cubic Rb₄HCl₃ (Pm-3m) | r2SCAN0 (remark: doubtful: it includes the strain energy of another functional's geometry) | mixing enthalpy with respect to Fm-3m RbCl and Fm-3m RbH 15.75 meV/atom